{"formula": "Na3GdF7", "sg": "P1", "xc": "r²SCAN shifted to the HSE06 gap", "photon energy hν at the 10 per micron onset of direct absorption [eV]": 2.56, "ideal solar cell efficiency for a 0.5 μm thick absorber with direct absorption only [%]": 11.5}
{"formula": "Na2C2O4N8·3H2O", "sg": "C2", "xc": "r²SCAN shifted to the HSE06 gap", "photon energy hν at the 10 per micron onset of direct absorption [eV]": 3.44}
{"formula": "C36H28N2NiO2", "sg": "#2", "xc": "r²SCAN+rVV10 shifted to the HSE06 gap", "photon energy hν at the 10 per micron onset of direct absorption [eV]": 3.49}
{"formula": "BaCuCoF6", "sg": "C2", "xc": "r²SCAN+U shifted to the HSE06 gap", "photon energy hν at the 10 per micron onset of direct absorption [eV]": 3.82}
{"formula": "YAg3Te3", "sg": "R-3", "xc": "r²SCAN+rVV10 shifted to the HSE06 gap", "photon energy hν at the 10 per micron onset of direct absorption [eV]": 2.38}
{"formula": "CsTlGeBr4", "sg": "#107", "xc": "r²SCAN+rVV10 shifted to the HSE06 gap", "photon energy hν at the 10 per micron onset of direct absorption [eV]": 2.17}
{"formula": "K2Ce2VS6", "sg": "#12", "xc": "r²SCAN+rVV10 shifted to the HSE06 gap", "photon energy hν at the 10 per micron onset of direct absorption [eV]": 0.73}
{"formula": "Ba10(PO4)6S", "sg": "P-3", "xc": "r²SCAN shifted to the HSE06 gap", "photon energy hν at the 10 per micron onset of direct absorption [eV]": 5.87}
{"formula": "MnSbO4", "sg": "Cmmm", "xc": "r²SCAN+U+rVV10 shifted to the HSE06 gap", "photon energy hν at the 10 per micron onset of direct absorption [eV]": 3.52}
{"formula": "K2NpSnSe4", "sg": "#10", "xc": "r²SCAN+rVV10 shifted to the HSE06 gap", "photon energy hν at the 10 per micron onset of direct absorption [eV]": 2.96}
{"formula": "SbI3Cl8", "sg": "#2", "xc": "r²SCAN+rVV10 shifted to the HSE06 gap", "photon energy hν at the 10 per micron onset of direct absorption [eV]": 3.37}
{"formula": "CaAgBiF6", "sg": "#102", "xc": "r²SCAN shifted to the HSE06 gap with spin–orbit coupling", "photon energy hν at the 10 per micron onset of direct absorption [eV]": 5.72}